Computed values

We ran LDA on SnAu2(100) [I4/mmm, No. 139] (13.0 Å thin film) and found that its work function φ is 4.63 eV.

We ran BLYP on MoHfN2(100) [Pnma, No. 62] (13.6 Å thin film) and found that its work function φ is 3.74 eV.

We ran vdW-DF3-opt1 on a (100) film of GaSb (ca. 14 Å thick, outermost antimony exchanged for phosphorus) (remark: doubtful) and found that its work function φ is 4.62 eV.

We ran PBEsol on Cu3Pt(11-20) [R-3m, No. 166] (6.6 Å thin film) and found that its work function φ is 4.72 eV.

When Al2CuAg3(110) [P4mm, No. 99] (10.7 Å thin film) is calculated with r²SCAN, the work function φ is 4.48 eV.

When PtTa2(110) [I4/mmm, No. 139] (9.9 Å thin film) is calculated with PBEsol, the work function φ is 4.43 eV.

We ran r²SCAN on the (010) surface of Cu2AsSe2S [Cmc21] (7.3 Å film) and found that its work function φ is 5.58 eV.

When Cu2HfSc3(110) [P4mm, No. 99] (4.5 Å thin film) is calculated with HSE06 (remark: doubtful), the work function φ is 3.31 eV.

We ran r²SCAN on Ni6BSn2(111) [Fm-3m, No. 225] (8.7 Å thin film) and found that its work function φ is 4.81 eV.

We ran MS-PBEl on Ga5Zn2Ag4(110) [C2/m, No. 12] (8.7 Å thin film) and found that its work function φ is 4.10 eV.

When AuSr2N(11-20) [R-3m, No. 166] (5.7 Å thin film) is calculated with vdW-DF2, the work function φ is 3.27 eV.

We ran TM on MoNb2Hf(110) [P4/mmm, No. 123] (9.1 Å thin film) and found that its work function φ is 4.43 eV.

We ran PBEsol on FeV4Ge3(100) [I4/mcm, No. 140] (9.4 Å thin film) and found that its work function φ is 4.48 eV.

When the (10-10) surface of Hf2NiAsP [P63/mmc] (13.0 Å film) is calculated with HSE06, the work function φ is 3.88 eV.

When CuPt5(110) [C2/m, No. 12] (10.7 Å thin film) is calculated with HSEsol, the work function φ is 5.25 eV.

We ran HSE06 on TeSe(010) [P212121, No. 19] (9.9 Å thin film) (remark: doubtful) and found that its work function φ is 5.06 eV.